First-principles data

| Crystal | Space group | Functional | Magnetic moment [μB/atom] |
|---|---|---|---|
| LaBiTe5 | Cmcm | r2SCAN+D4 | 0.00 |
| ZrCaSe₂ | #166 | DFT-r2SCAN | 0.00 |
| AlSc₃La₄O₁₂ | #2 | DFT-r2SCAN | 0.00 |
| Sr4CdSi | P21/m | DFT-r2SCAN | 0.00 |
| RaBeSiS4 | I222 | DFT-r2SCAN | 0.00 |
| Hf₃RbCs₂Ge₃SbO₁₆ | #7 | r2SCANh | 0.00 |
| NbAl₂LiN₄ | #31 | DFT-r2SCAN | 0.00 |
| In₂Rb₂O₃ | #155 | r2SCAN+rVV10 | 0.00 |
| Ag3TaSe2S2 | Pmn21 | r2SCAN+rVV10 | 0.00 |
| InSc₃S₆ | #146 | DFT-r2SCAN | 0.00 |
| MgCo2MnO6 | R3 | r2SCAN+U | 0.30 |
| calcium metagermanate (CaGeO₃) | #88 | DFT-r2SCAN | 0.00 |
| AuBa₂P | #26 | r2SCAN+rVV10 | 0.00 |
| Zn₄MgCaN₄ | #164 | DFT-r2SCAN | 0.00 |
| K2In2BiSb | P4/nmm | r2SCAN+rVV10 | 0.00 |
| coesite (SiO2) | C2/c | DFT-r2SCAN | 0.00 |